rev-vdW-DF2//r²SCAN+rVV10 gives HfCp(NMe2)3 adsorbed on aminated monoclinic HfO2(001), with 3.8 bridging NH2 and 3.8 bridging OH per nm² (molecular adsorption, coverage 0.95 nm⁻²) (remark: not checked against measurements; the surface is metastable, as it has a lower form) an adsorption energy, defined as E(adsorbate/surface) − E(surface) − E(free adsorbate) of -0.89 eV. optB88-vdW//rev-vdW-DF2 predicts that atomic F on CN-precovered Ru(0001) (3.9 CN/nm²) (lateral cell area: 1.02 nm²) (remark: the same calculation in rev-vdW-DF2 missed its lab check on clean surfaces) has an energy of adsorption (negative = exothermic) of -4.01 eV and an adsorption energy difference from the bare surface (positive if weaker) of 0.25 eV. ωB97M-V//r²SCAN+rVV10 gives GaEt3 adsorbed on bare In0.5Ga0.5As(110) (molecular adsorption, coverage 0.69 nm⁻²) (remark: the same calculation in r2SCAN+rVV10 missed its lab check; the alloy is an ordered stand-in) an adsorption energy, defined as E(adsorbate/surface) − E(surface) − E(free adsorbate) of -1.37 eV. HSE06-D3//r²SCAN+rVV10 predicts that aniline adsorbed on bare α-Al2O3(1-102) (coverage 0.82 per nm², intact) has an adsorption energy, defined as E(adsorbate/surface) − E(surface) − E(free adsorbate) of -2.09 eV.